{"compound": "Sr3Nb3Mo4Se14F3", "space_group": "P-6, hexagonal", "method": "r2SCAN", "magnetization M [μB per atom]": 0.00}
{"compound": "KNaCu6S4", "space_group": "C2/m, monoclinic", "method": "r2SCAN+rVV10", "magnetization M [μB per atom]": 0.00}